First-principles data

- AlTi (P6̄m2): EAM (force field) V/N 18 Å3/atom
- InBN₂ (P3m1): GGA-PBE effective mass of electrons 0.16 mₑ